First-principles data

LDA run on Zr₂NiZnAl₂ (space group C2/m) finished: mean density of states in a window of roughly ±0.2 eV centred on E_F = 0.743 states/eV per atom
PBEsol run on ScTe (space group P6₃/mmc), uniaxial strain ε = +3% along [112̄0] finished: mean density of states in a window of roughly ±0.2 eV centred on E_F = 0.516 states/eV per atom, strain energy E_s = 3.678 meV atom⁻¹, uniaxial stress (+ tensile, − compressive) = 1.690 GPa
WC run on HfTaNb₂N₄ (space group P4/mmm) finished: mean density of states in a window of roughly ±0.2 eV centred on E_F = 0.430 states/eV per atom
PBEsol run on In2B (space group Pnnm) finished: mean density of states in a window of roughly ±0.2 eV centred on E_F = 0.331 states/eV per atom
revPBE run on body-centered cubic Mg finished: mean density of states in a window of roughly ±0.2 eV centred on E_F = 0.420 states/eV per atom, mean Fermi velocity ⟨v_F⟩ = 11.60 10⁵ m/s
LDA run on Co₃Ni₃Cd₂C₂ (space group P4mm), +0.5% equibiaxial strain in (110) finished: mean density of states in a window of roughly ±0.2 eV centred on E_F = 0.737 states/eV per atom, maximum site-projected spin moment = 0.001 Bohr magnetons
r²SCAN+rVV10 run on NbWS₂Se₂ (space group P6̄m2), (0001) in-plane biaxial strain of +2%, no out-of-plane cell relaxation finished: mean density of states in a window of roughly ±0.2 eV centred on E_F = 0.499 states/eV per atom
PW91 run on YGaN₂ (space group P4/mmm) (remark: doubtful) finished: mean density of states in a window of roughly ±0.2 eV centred on E_F = 0.142 states/eV per atom
rSCAN run on SnSiGe₂ (space group P3m1), uniaxial strain ε = +3% along [112̄0] finished: mean density of states in a window of roughly ±0.2 eV centred on E_F = 0.035 states/eV per atom
LDA run on mitrofanovite Pt₃Te₄ (space group R3̄m) finished: mean density of states in a window of roughly ±0.2 eV centred on E_F = 0.327 states/eV per atom
PBE run on Cu₂Ta₂P₃Cl₃ (space group Amm2) finished: mean density of states in a window of roughly ±0.2 eV centred on E_F = 0.483 states/eV per atom
PBEsol run on PdTaNbS6, sheet finished: mean density of states in a window of roughly ±0.2 eV centred on E_F = 0.160 states/eV per atom
rSCAN run on B₂NAs (space group R3m), lattice fixed to that of B₂NP finished: mean density of states in a window of roughly ±0.2 eV centred on E_F = 0.051 states/eV per atom
GFN1-xTB (tight binding) run on NbSe₂, 2D sheet, in-plane ε_xx = ε_yy = +2.4% finished: mean density of states in a window of roughly ±0.2 eV centred on E_F = 1.609 states/eV per atom, strain energy E_s = 6.563 meV atom⁻¹, average in-plane stress (tensile positive) = 1.324 N/m
SCAN run on Mg₃Si (space group P6₃/m) (remark: doubtful: the k-mesh, or the interpolation on it, may be too coarse) finished: mean density of states in a window of roughly ±0.2 eV centred on E_F = 0.360 states/eV per atom
PBE run on MnPtNi₂ (space group Pmm2) finished: mean density of states in a window of roughly ±0.2 eV centred on E_F = 0.919 states/eV per atom, mean Fermi velocity ⟨v_F⟩ = 2.733 10⁵ m/s, spin polarisation of the electronic states near the Fermi level = -45.02 %, maximum site-projected spin moment = 3.607 Bohr magnetons
revPBE run on LaPd₂Ge₂ (space group I4/mmm), shear strain of +6.75% between the [100] and [001] directions finished: mean density of states in a window of roughly ±0.2 eV centred on E_F = 0.548 states/eV per atom
PBE run on AuAlMn2O6 (space group Pmm2), at 5 GPa (remark: doubtful: it relaxed to a cell whose proportions differ from the given one's by over 8%) finished: mean density of states in a window of roughly ±0.2 eV centred on E_F = 0.347 states/eV per atom, spin polarisation of the electronic states near the Fermi level = 68.42 %, maximum site-projected spin moment = 3.187 Bohr magnetons
PBEsol run on YNiC₂ (space group Amm2) finished: mean density of states in a window of roughly ±0.2 eV centred on E_F = 0.317 states/eV per atom, mean Fermi velocity ⟨v_F⟩ = 3.561 10⁵ m/s, polarization-averaged intraband plasma energy = 3.117 eV, direction-averaged ρλ = 20.59 10⁻¹⁶ Ω m²
PBE run on CV₂ (space group P3̄m1) finished: mean density of states in a window of roughly ±0.2 eV centred on E_F = 0.518 states/eV per atom, mean Fermi velocity ⟨v_F⟩ = 2.236 10⁵ m/s
LDA run on Sn2GeSi (space group Pmm2), +3% biaxial strain in the (001) plane (remark: doubtful) finished: mean density of states in a window of roughly ±0.2 eV centred on E_F = 0.088 states/eV per atom
PBEsol run on RuSi (space group Pm3̄m), lattice fixed to that of CoSi finished: mean density of states in a window of roughly ±0.2 eV centred on E_F = 0.110 states/eV per atom
optB88-vdW run on W₂AuAl₅ (space group P4/mmm) (remark: doubtful) finished: mean density of states in a window of roughly ±0.2 eV centred on E_F = 0.194 states/eV per atom
r²SCAN+rVV10 run on In₂PbGeO₄ (space group P3̄m1), at a pressure of 4 GPa finished: mean density of states in a window of roughly ±0.2 eV centred on E_F = 0.346 states/eV per atom